DFT results

According to PBEsol, MnFeCoNi [I-4m2] (remark: without LO-TO splitting) has a top optical phonon of 300 cm⁻¹.
At the PBE0-1/3 level, HgCd<sub>3</sub>TeSe<sub>3</sub> [R3m] shows a calculated smallest direct gap of 2.049 eV.
According to PBEsol, Au<sub>3</sub>Ni<sub>4</sub>In<sub>2</sub> [C2/m] (biaxially strained by +2% in the (001) plane, cell otherwise fixed) has a calculated band gap of 0.0 eV.
According to LDA, C<sub>30</sub>H<sub>15</sub>IN<sub>9</sub> [P1] (pressurized to 3 GPa) has a net moment of 0.0 μB per atom.
At the r2SCAN level, Zr<sub>3</sub>NiO [Cmcm] (biaxially strained by -3% in the (001) plane, cell otherwise fixed) shows a density of states within about 0.2 eV of the Fermi level of 0.609 states/eV per atom, an energy relative to the unstrained cell of 38.06 meV/atom and a mean in-plane stress, positive in tension of -13.38 GPa.
At the B3PW91 level, Bi<sub>2</sub>Si<sub>3</sub>O<sub>9</sub> [P6<sub>3</sub>/m] ((10-10) in-plane biaxial strain of -1.5%) shows a calculated band gap of 5.3 eV.
At the HSE06 level, Mn4Co5 [I4/mmm] (+3.6% uniaxial strain along [100]) shows a density of states within about 0.2 eV of the Fermi level of 0.233 states/eV per atom, a spin polarisation near the Fermi level of -9.20 % and a largest spin moment on one atom of 3.803 μB.
According to PET-OMat-S (machine-learned potential), Y<sub>2</sub>TiNb<sub>3</sub>Ge<sub>4</sub> [C222] has a bulk modulus of 116 GPa.